Computed values

Gd2W2O9 (P21/c), (010) surface / r2SCAN meta-GGA / surface formation energy 0.93 J/m2